Simulation summary

1. vitreous MgAl$_2$O$_4$, one N2 molecule, at one cell's bottleneck, in a ring of 3 Al, 2 Mg and 5 O atoms, centred 1.63 Å from the nearest atom of the undisturbed glass, closest contact N to O 2.28 Å: r2SCAN+rVV10 (remark: not checked against measurements; a learned potential made the glass; bonds of the glass change; a lower path may be missing; the gas is partly an ion, which semilocal DFT favours) barrier to diffusion (highest point of the easiest path through the glass, relative to the lowest site) 2.93 eV
2. vitreous GeSe$_2$, one NH3 molecule: r2SCAN on r2SCAN+rVV10 geometries (remark: not checked against measurements; a learned potential made the glass; in some cells a lower path may be missing, or counted from a lower form of the glass, or the top is approximate, as no saddle converged, or one of the path's saddles is unconfirmed, so the barrier may be too low) barrier to diffusion (highest point of the easiest path through the glass, relative to the lowest site, median over 5 cells) 0.98 eV
3. vitreous GeS$_2$, one CO2 molecule: rev-vdW-DF2 on r2SCAN+rVV10 geometries (remark: not checked against measurements; a learned potential made the glass; in some cells a structure isn't fully relaxed, or the barrier is only a lower bound for its path) barrier to diffusion (highest point of the easiest path through the glass, relative to the lowest site, median over 5 cells) 0.74 eV